Computed values

CuP3O9 (P212121) / r²SCAN+U / free path beyond which half of the heat is carried at 300 K by the Boltzmann equation in r2SCAN+U: 50.2 nm / share of the heat-carrying phonons' scattering that is by four-phonon collisions at 300 K by the Boltzmann equation in r2SCAN+U: 13.8 %